Computed values

rutile GeO2 (space group P42/mnm), O vacancy defect
functional: DD-RSH-CAM
remark: further charges may be stable
charge-state transition level (2+/0) referenced to the VBM: 3.75 eV
charge-state transition level (2+/0) under the CBM: 1.45 eV

orthorhombic Rb2Hg3S4 (space group Ibam), F dopant on a S site, growth conditions most conducive to defect formation
functional: r²SCAN+rVV10 with HSE06 band edges
defect formation energy E^f for a mid-gap Fermi level: 1.23 eV

trigonal Ra2SrSe3 (space group P-3m1), K dopant on a Ra site, growth conditions most conducive to defect formation
functional: r²SCAN+rVV10 with HSE06 band edges
remark: further charges may be stable
E_form at the VBM (q = +1): 1.18 eV
E_form at the VBM (q = 0): 0.85 eV
E_form at the VBM (q = -1): 1.34 eV

SrCu4S3 (space group Cmcm), (010) surface, ending in Sr over 2 S, from the bulk band edges
functional: r2SCAN
E_vac − E_CBM: 3.1 eV

orthorhombic Li2PdO2 (space group Immm), Cl dopant on an O site
functional: r²SCAN with HSE06 band edges
remark: further charges may be stable
charge-state transition level (+/0) referenced to the VBM: 2.09 eV
charge-state transition level (+/0) under the CBM: 1.10 eV

Ga4As3P (space group P-43m), P on Ga's site, in the growth that favours it most
functional: r²SCAN with HSE06 band edges
E_form at the VBM (q = -4): 9.69 eV

LaAlO3, H_i migration, rhombohedral, +1 charge state
functional: RPA+ on r²SCAN's orbitals
remark: this method missed its lab check
energy barrier for migration in three dimensions: 0.22 eV

monoclinic Sr5Ga6O14 (space group P21/c), O vacancy defect, lattice site 4e (0.1, 0.18, 0.84), growth environment where the defect forms most readily
functional: r²SCAN with HSE06 band edges
remark: further charges may be stable
defect formation energy E^f for a mid-gap Fermi level: 0.46 eV

monoclinic InGaZnO4 (space group P2/m), complex of a W dopant on an In site and a Sn dopant on a Ga site, ordered mixed crystal
functional: PBE0
remark: Sn_Ga–W_In(+2) can rearrange into a lower defect
E_bind for Sn_Ga[+] + W_In[+] -> (Sn_Ga–W_In)[2+] (isolated defects minus complex): -0.28 eV

VOF3 (space group P21/c), O on F's site, site 4e at 0.15 0.64 0.05, in equilibrium with the phases into which the crystal would decompose
functional: r²SCAN+rVV10 with HSE06 band edges
defect formation energy E^f for a mid-gap Fermi level: 1.97 eV

orthorhombic V4C3 (space group Cmmm), (201) face, top layer V4C3, then V4C3
functional: r2SCAN
surface formation energy: 1.8 J/m2

M-type HoTaO4, O self-interstitial
functional: r²SCAN with HSE06 band edges
spectral width of the emission at T = 300 K (h⁺ capture, initial q = -1): 0.80 eV

Co4SnSb12 (space group Im-3), (110) surface, ending in half a plane of Co2Sb2 over 2 Sb
functional: r2SCAN
mean of the two principal surface stresses (tension positive): 0.6 N/m

AgGaTeSe (space group Cc), (010) surface, ending in GaSe over AgTe, from the bulk band edges
functional: HSE06
E_vac − E_CBM: 4.4 eV

SiC (space group P63mc), Ni migration by the interstitial mechanism, 4H, charge 0
functional: r2SCAN
energy barrier for migration within the (0 0 1) plane: 1.78 eV
upper limit on E_mig for 3D diffusion: 2.39 eV

alpha-CaF2, Ca vacancy defect
functional: HSE06
remark: the host may rearrange around v_Ca(+1); a lower state of v_Ca(+1) may be missing; shallow levels aren't counted
maximum stable charge: 1 e

monoclinic Ba2TiO4 (space group P21/c), (011) face, top layer O, then O and Ba
functional: r2SCAN
Δz of surface O (positive away from the slab center): -0.21 angstrom

AgZn3GaS5 (space group P1), Zn on Ag's site, site 1a at 0 0 0, in the growth that favours it most
functional: r²SCAN with HSE06 band edges
E_form at the VBM (q = +1): -1.22 eV
E_form at the VBM (q = 0): 1.59 eV
E_form at the VBM (q = -1): 4.85 eV

BexZn1−xSiN2 (x = 0.5) (space group Pna21), configurationally random alloy
functional: HSE06
Ec(k ≈ (0, 0, 0.34)) − E_VBM: 6.44 eV
Ec(k ≈ (0, 0.35, 0)) − E_VBM: 6.53 eV

hcp Zn (space group P63/mmc), (10-11) face, top layer Zn, then Zn
functional: r2SCAN
surface formation energy: 0.9 J/m2
lab value: Zn (P63/mmc): mean surface energy 0.83 J/m² (solid-vapor, at the melting point)

monoclinic ZrTeS4 (space group C2/m)
functional: r²SCAN+rVV10
calculated monolayer energy gap: 1.43 eV
calculated minimum vertical band gap of the free-standing layer: 1.46 eV
calculated monolayer band gap with spin-orbit coupling: 1.35 eV

Ba8Al10O5(BO3)12 (space group P-1), O vacancy, site 2i at 0.32 0.29 0.09
functional: r²SCAN with HSE06 band edges
unpaired electron count at charge +2: 0.00
unpaired electron count at charge 0: 0.00
unpaired electron count at charge -1: 1

Mg2HgS3 (space group Fdd2), S on Hg's site
functional: r²SCAN with HSE06 band edges
remark: further charges may be stable
ZPL energy for electron capture by the +1 charge state: 1.72 eV
Franck–Condon shift for electron capture at charge +1: 0.62 eV
⟨ħω⟩ (e⁻ capture, initial q = +1): 27 meV
lower bound on the Huang–Rhys factor S for electron capture in charge state +1: 22.9
classical CC-diagram barrier to nonradiative electron trapping by a defect of charge +1: 0.48 eV
luminescence peak if a centre of charge +1 captures an electron radiatively: 1.09 eV

tetragonal Ca3Fe2O5Cl2 (space group I4/mmm), (103) face, top layer half a layer of Ca, then Cl
functional: r²SCAN+U+rVV10
position of filled surface states above the valence band edge: 0.32 eV
offset of the empty surface band minimum below the bulk CBM: 0.32 eV
mean of the two principal surface stresses (tension positive): 2.2 N/m